DFT results

LDA on r2SCAN+rVV10 geometries run on short-circuited W(110)/Hf0.5Zr0.5O2(001)/W(110) capacitor with a polar Pca2_1 film, 8 cation planes thick, ordered alloy, bcc W strained to fit the film, abrupt single-domain model, polarization counted from cubic fluorite, with 1/2 O removed and 1/2 N added for each outermost cation at its top interface, polarized toward the top interface (remark: not checked against measurements) finished: electric field in the film perpendicular to the interfaces (positive in the polarisation direction) = -1.5 MV/cm